Crystal  Symmetry  System  Functional  Remark  Result  observed
Cu2SrO3  Cmmm  at 1.5 gigapascals  LDA  -  density of states within about 0.2 eV of the Fermi level 0.297 states/eV per atom  -
VSnGe2  P-4m2  at the lattice parameters of SnSiGe2  LAK  -  density of states within about 0.2 eV of the Fermi level 0.473 states/eV per atom; mean Fermi velocity 2.683 10⁵ m/s; spin polarisation near the Fermi level 84.34 %; largest spin moment on one atom 1.338 μB  -
Fe2BaPAs  I4mm  -  PBEsol  -  density of states within about 0.2 eV of the Fermi level 0.573 states/eV per atom  -
MoSnTe4  P-6m2  -  r²SCAN  -  density of states within about 0.2 eV of the Fermi level 0.369 states/eV per atom  -
FePd3  Pm-3m  at the lattice parameters of Ni3Fe  BLYP  -  density of states within about 0.2 eV of the Fermi level 0.917 states/eV per atom; mean Fermi velocity 2.972 10⁵ m/s; spin polarisation near the Fermi level -53.18 %; largest spin moment on one atom 2.978 μB  unstrained FePd3 (Cu3Au type, Pm-3m): ordered moment = 2.72 μB (for Fe, ordered state)
1T-TiSe2  P-3m1  (0001) plane strained biaxially by -1.5%  r²SCAN  -  density of states within about 0.2 eV of the Fermi level 0.261 states/eV per atom; mean Fermi velocity 4.317 10⁵ m/s  -
SnV6Sb  Pm-3  -  WC  -  density of states within about 0.2 eV of the Fermi level 0.970 states/eV per atom  -
Al3AuLa  I4mm  at 3 gigapascals  PBEsol  -  density of states within about 0.2 eV of the Fermi level 0.248 states/eV per atom  -
AlBe  P-6m2  at 8 gigapascals  rev-vdW-DF2  -  density of states within about 0.2 eV of the Fermi level 0.386 states/eV per atom; mean Fermi velocity 11.38 10⁵ m/s  -
FeCrBP  Pmn2_1  -  PBE  -  density of states within about 0.2 eV of the Fermi level 0.606 states/eV per atom; spin polarisation near the Fermi level -35.94 %; largest spin moment on one atom 1.185 μB  -
Nb3TaAs2P2  Cm  ε_[100] = +1.6%, uniaxial  PBEsol  doubtful  density of states within about 0.2 eV of the Fermi level 0.167 states/eV per atom  -
InLiOTe  Pmm2  -2.25% (001) biaxial strain, out-of-plane dimension fixed  r²SCAN  doubtful: it relaxed to a cell whose proportions differ from the given one's by over 8%  density of states within about 0.2 eV of the Fermi level 0.186 states/eV per atom; mean Fermi velocity 4.342 10⁵ m/s; energy relative to the unstrained cell 8.367 meV/atom; mean in-plane stress, positive in tension -2.956 GPa  -
NiAs-type TiS  -  -  BLYP  -  density of states within about 0.2 eV of the Fermi level 0.581 states/eV per atom; mean Fermi velocity 2.561 10⁵ m/s  -
Ag3Ta  Pm-3m  at the lattice parameters of TaRu3  PBEsol  -  density of states within about 0.2 eV of the Fermi level 1.557 states/eV per atom; mean Fermi velocity 2.233 10⁵ m/s  -
AlInTi4O2  P-6m2  (10-10) plane strained biaxially by -0.8%  PBE  -  density of states within about 0.2 eV of the Fermi level 0.641 states/eV per atom; energy relative to the unstrained cell 1.576 meV/atom; mean in-plane stress, positive in tension -2.200 GPa  -
Re2S3Se  -  sheet  LDA  -  density of states within about 0.2 eV of the Fermi level 0.294 states/eV per atom  -
TaNbN2  P-6m2  +1.5% uniaxial strain along [11-20]  LDA  -  density of states within about 0.2 eV of the Fermi level 0.084 states/eV per atom; energy relative to the unstrained cell 3.734 meV/atom; uniaxial stress, positive in tension 7.829 GPa  -
L10 PtZn  P4/mmm  -  r²SCAN  -  density of states within about 0.2 eV of the Fermi level 0.204 states/eV per atom; mean Fermi velocity 12.28 10⁵ m/s  -
Hg6Mo  Fm-3m  -  TPSS  doubtful  density of states within about 0.2 eV of the Fermi level 0.371 states/eV per atom  -
MnCrO4  Cmmm  at 10 gigapascals  LDA  -  density of states within about 0.2 eV of the Fermi level 0.468 states/eV per atom; spin polarisation near the Fermi level -51.67 %; largest spin moment on one atom 2.136 μB  -
TaWC2  P3m1  -  PBEsol  -  density of states within about 0.2 eV of the Fermi level 0.590 states/eV per atom; mean Fermi velocity 3.719 10⁵ m/s  -
Al5Ta3  Pmmm  +2.4% (010) biaxial strain, out-of-plane dimension fixed  BLYP  -  density of states within about 0.2 eV of the Fermi level 0.500 states/eV per atom  -
Sn2Zr2SSe7  -  2D sheet  r²SCAN  -  density of states within about 0.2 eV of the Fermi level 0.129 states/eV per atom  -
SnCu3Ni3Li  Amm2  -  r²SCAN  -  density of states within about 0.2 eV of the Fermi level 0.480 states/eV per atom  -